Calculated properties

r²SCAN gives a Ga atom (with a share of the trapped electrons; neighbours O at 1.87, 1.89 and 1.92 Å; nearest metal Zn at 2.46 Å; 3.07 Å from the defect) at interstitial H (charge -1; as a hydroxyl; nearest metals Zn at 2.7 Å, In at 2.7 Å, Ga at 3.0 Å, Ga at 3.1 Å and In at 3.2 Å) in amorphous InGaZnO₄ with a low mass density of 5.24 g cm⁻³ (remark: not checked against measurements; a learned potential made the glass; metals trap two of the electrons, and in HSE06 such forms are almost never as stable as charge +1; includes a lasting rearrangement of the glass; without the cell's charged background, about 0.2 eV higher per unit of positive charge; with the core hole its sign may differ) a ΔEB(Ga 1s, initial state) with respect to the pristine-film Ga average of 0.35 eV and an initial-state ΔBE(Ga 1s) vs. the same atom without the defect of 0.46 eV.